Relaxed structures from a DFT study of SiHCl3 adsorbed on bare hexagonal La2O3(0001)

They can include metastable forms and reference structures, such as a clean host or a free molecule. Learned potentials proposed many of the starting structures, and made any amorphous part.

A slab (Cl3HLa36O54Si), relaxed in r2SCAN+rVV10 with the first 45 atoms held:
95
Lattice="11.7859 0 0 -5.893 10.2069 0 0 0 31" pbc="T T F"
O 1.963 1.134 5
O 5.891 1.134 5
O 9.82 1.134 5
O -0.001 4.536 5
O 3.927 4.536 5
O 7.856 4.536 5
O -1.966 7.938 5
O 1.963 7.938 5
O 5.891 7.938 5
La -0.001 2.267 5.603
La 3.928 2.267 5.603
La 7.856 2.267 5.603
La -1.965 5.67 5.603
La 1.963 5.67 5.603
La 5.892 5.67 5.603
La -3.93 9.072 5.603
La -0.001 9.072 5.603
La 3.928 9.072 5.603
O 3.926 0 7.106
O 7.855 0 7.106
O 11.784 0 7.106
O 1.962 3.402 7.106
O 5.891 3.402 7.106
O 9.819 3.402 7.106
O -0.002 6.805 7.106
O 3.926 6.805 7.106
O 7.855 6.805 7.106
La 1.96 1.131 8.585
La 5.888 1.131 8.585
La 9.817 1.131 8.585
La -0.005 4.533 8.585
La 3.924 4.533 8.585
La 7.853 4.533 8.585
La -1.969 7.936 8.585
La 1.96 7.936 8.585
La 5.888 7.936 8.585
O -0.004 2.265 9.241
O 3.924 2.265 9.241
O 7.853 2.265 9.241
O -1.968 5.668 9.241
O 1.96 5.668 9.241
O 5.889 5.668 9.241
O -3.933 9.07 9.241
O -0.004 9.07 9.241
O 3.924 9.07 9.241
O 1.94 1.118 11.024
O 5.908 1.119 11.01
O 9.814 1.137 11.027
O 0.027 4.515 11.047
O 7.825 4.517 11.027
O 3.926 4.557 11.023
O 1.953 7.935 11.027
O 5.893 7.933 11.043
O -1.968 7.969 11.027
La -0.008 2.252 11.685
La 3.927 2.263 11.685
La 7.851 2.263 11.678
La -1.974 5.67 11.682
La 1.969 5.677 11.685
La 5.89 5.668 11.691
La -3.934 9.068 11.692
La -0.003 9.072 11.677
La 3.921 9.072 11.679
O 11.744 0.004 13.147
O -1.985 3.451 13.136
O -3.854 6.755 13.096
O -0.058 6.79 13.137
O 3.9 6.828 13.148
O 3.951 0.141 13.209
O 2.104 3.316 13.239
O 5.776 3.305 13.208
O 1.96 10.204 13.164
La 5.95 1.095 14.643
La 5.859 7.951 14.62
La 1.915 1.11 14.68
La 9.813 1.121 14.658
La -0.025 4.545 14.658
La 7.883 4.539 14.657
La 3.918 4.583 14.68
La -1.958 7.907 14.656
La 1.966 7.944 14.658
O 5.915 5.696 15.098
O -3.946 9.031 15.093
O -0.031 2.276 15.171
O 7.875 2.272 15.201
O 1.937 5.685 15.171
O 0.001 9.048 15.201
O -1.963 5.665 15.298
O 3.919 9.072 15.264
O 3.94 2.255 15.675
H 5.523 1.351 17.091
Si 4.228 2.089 17.352
Cl 2.351 1.057 17.634
Cl 4.151 4.229 17.637
Cl 4.689 1.826 19.449

A slab (Cl3HLa36O54Si), relaxed in r2SCAN+rVV10 with the first 45 atoms held:
95
Lattice="11.7859 0 0 -5.893 10.2069 0 0 0 31" pbc="T T F"
O 1.963 1.134 5
O 5.891 1.134 5
O 9.82 1.134 5
O -0.001 4.536 5
O 3.927 4.536 5
O 7.856 4.536 5
O -1.966 7.938 5
O 1.963 7.938 5
O 5.891 7.938 5
La -0.001 2.267 5.603
La 3.928 2.267 5.603
La 7.856 2.267 5.603
La -1.965 5.67 5.603
La 1.963 5.67 5.603
La 5.892 5.67 5.603
La -3.93 9.072 5.603
La -0.001 9.072 5.603
La 3.928 9.072 5.603
O 3.926 0 7.106
O 7.855 0 7.106
O 11.784 0 7.106
O 1.962 3.402 7.106
O 5.891 3.402 7.106
O 9.819 3.402 7.106
O -0.002 6.805 7.106
O 3.926 6.805 7.106
O 7.855 6.805 7.106
La 1.96 1.131 8.585
La 5.888 1.131 8.585
La 9.817 1.131 8.585
La -0.005 4.533 8.585
La 3.924 4.533 8.585
La 7.853 4.533 8.585
La -1.969 7.936 8.585
La 1.96 7.936 8.585
La 5.888 7.936 8.585
O -0.004 2.265 9.241
O 3.924 2.265 9.241
O 7.853 2.265 9.241
O -1.968 5.668 9.241
O 1.96 5.668 9.241
O 5.889 5.668 9.241
O -3.933 9.07 9.241
O -0.004 9.07 9.241
O 3.924 9.07 9.241
O 1.974 1.099 10.992
O 9.78 1.135 11.033
O 7.874 4.495 11.044
O -2.004 7.955 10.981
O 5.942 7.97 10.979
O 5.892 1.133 11.052
O 3.885 4.524 11.1
O 0.019 4.552 11.074
O 1.953 7.936 11.103
La 0.003 2.241 11.702
La 3.904 2.241 11.7
La 7.839 2.264 11.671
La -1.969 5.696 11.682
La 1.957 5.685 11.733
La 5.894 5.687 11.708
La -3.923 9.078 11.689
La -0.057 9.051 11.679
La 3.976 9.054 11.673
O -0.297 6.921 13.126
O 4.262 6.988 13.093
O 3.914 0.02 13.164
O 5.862 3.429 13.195
O 7.863 6.706 13.178
O 1.994 10.172 13.247
O -0.068 0.121 13.25
O 1.791 3.026 13.294
O -1.777 3.339 13.309
O 1.998 5.745 14.215
La 0.003 4.577 14.647
La 1.953 8.041 14.588
La 2.042 1.094 14.743
La 5.898 1.117 14.659
La 9.728 1.06 14.652
La 3.96 4.477 14.747
La 7.855 4.548 14.704
La -1.953 7.893 14.704
La 5.859 7.896 14.715
O 7.843 2.27 15.212
O -3.929 9.033 15.181
O 3.99 2.21 15.26
O -1.935 5.63 15.339
O 3.887 9.037 15.296
O 0.004 9.066 15.293
O 5.887 5.625 15.356
O -0.126 2.249 15.856
Cl 1.946 4.486 16.929
Si -0.138 2.107 17.454
Cl 9.995 0.934 17.92
Cl 1.52 1.019 18.023
H -0.284 3.311 18.27
